| Formula | Case | Theory | Remark | Quadrupole coupling C_Q of ¹⁷O [MHz] |
|---|---|---|---|---|
| indium zinc oxide (amorphous, 1 In per 5 Zn) | O atom (bonded to 4 Zn; 3.87 Å from the defect) at interstitial H (charge -1; as a hydroxyl; nearest metals Zn at 2.3 Å, Zn at 2.3 Å, Zn at 2.5 Å, Zn at 2.5 Å and In at 2.6 Å) | HSE06 on r²SCAN geometries | such values missed their lab check; a learned potential made the glass; it may ionize in a larger cell; metals trap two of the electrons, and in HSE06 such forms are almost never as stable as charge +1 | -2.02 |
| amorphous In-Ga oxide (In:Ga = 1:5) | O atom (bonded to 3 Ga; 2.71 Å from the defect) at an O vacancy holding one H (charge +1; as H on metal; the missing O was bonded to 1 In and 2 Ga; nearest metals Ga at 1.6 Å, Ga at 2.0 Å, In at 2.5 Å, Ga at 3.3 Å and Ga at 3.6 Å) | HSE06 on r²SCAN geometries | such values missed their lab check; a learned potential made the glass | 4.44 |
| amorphous 5:1:6 indium-gallium-zinc oxide | O atom (bonded to 3 In and 1 Ga at 1.89 to 2.26 Å), quenched, defect-free, sample ID 7 | LAK on r²SCAN geometries | such values missed their lab check; a learned potential made the glass | -1.66 |
| indium zinc oxide (amorphous, 2 In per 1 Zn) | O atom (bonded to 3 In; 2.77 Å from the defect) at an O vacancy (charge +2; the missing O was bonded to 3 In and 1 Zn; nearest metals In at 2.3 Å, In at 2.3 Å, In at 2.6 Å, Zn at 2.7 Å and In at 3.3 Å) | HSE06 on r²SCAN geometries | such values missed their lab check; a learned potential made the glass; includes a lasting rearrangement of the glass | 6.11 |